Computed values

compound, symmetry, system, method, remark, result, lab value
barite (BaSO₄), -, "neutral vacancy on the S sublattice, 48-atom cell", r2SCAN+D3(BJ), -, calculated widest gap in the density of states around EF 3.175 eV; calculated energy gap between occupied and unoccupied states 2.346 eV, -
CuCrO₂, No. 63, "neutral vacancy on the Cr sublattice, 32-atom cell", DD-RSH-CAM, -, calculated widest gap in the density of states around EF 1.425 eV; calculated energy gap between occupied and unoccupied states 0.909 eV; net spin magnetization integrated over the cell 2 μ_B; maximum local spin moment 2.647 μ_B, undoped CuCrO2 (R-3m): band gap 3.2 eV
Mg2Zn3Se3Te2, Cm, -, GW (G0W0 from r2SCAN), -, calculated widest gap in the density of states around EF 2.652 eV; calculated energy gap between occupied and unoccupied states 2.652 eV, -
Mg₂Ga₂S₂Se₃, -, 2D slab, LDA, -, calculated widest gap in the density of states around EF 0.717 eV; calculated energy gap between occupied and unoccupied states 0.717 eV, -
Ga₄Se₃S, No. 31, -, rVV10, -, calculated widest gap in the density of states around EF 0.475 eV; calculated energy gap between occupied and unoccupied states 0.475 eV, -
Ag₂AlBS₄, No. 82, -, DD-r2SCANH, -, calculated widest gap in the density of states around EF 3.668 eV; calculated energy gap between occupied and unoccupied states 3.668 eV, -
Cu2ZnSnS4, I-4, "Mo substituting for Zn, 1 in 4", HSE06, "doubtful: a missing or small moment may come from starting with too little spin, or none", calculated widest gap in the density of states around EF 0.476 eV; calculated energy gap between occupied and unoccupied states 0.446 eV; net spin magnetization integrated over the cell 0.001 μ_B; maximum local spin moment 0.019 μ_B, -
Mg₂Zn₂SeTe₃, No. 6, "As-on-Se substitution, 1 in 4", HSE06, -, calculated widest gap in the density of states around EF 1.685 eV; calculated energy gap between occupied and unoccupied states 0.000 eV, -
InGa₂AlP₄, No. 38, "neutral Al-on-In antisite defect (site 1 of 2), 32-atom cell", HSE06, -, calculated widest gap in the density of states around EF 2.213 eV; calculated energy gap between occupied and unoccupied states 2.213 eV, -
hexagonal CdSe, -, "Nb-on-Cd substitution, 25% Nb", r2SCAN, "doubtful: the moment doesn't fit the electron count, so bands are partly filled on this k-mesh", calculated widest gap in the density of states around EF 0.735 eV; calculated energy gap between occupied and unoccupied states 0.000 eV, undoped CdSe (P63mc): band gap 1.7 eV (300 K)
α-MoO3, Pnma, "Fe substituting for Mo, 25% Fe", r2SCAN, -, calculated widest gap in the density of states around EF 0.257 eV; calculated energy gap between occupied and unoccupied states 0.000 eV, undoped MoO3 (Pnma): optical gap 3.05 eV
LiGeBiTe₃, No. 156, "Pb-on-Bi substitution, 1 in 4", HSE06, -, calculated widest gap in the density of states around EF 1.278 eV; calculated energy gap between occupied and unoccupied states 0.000 eV, -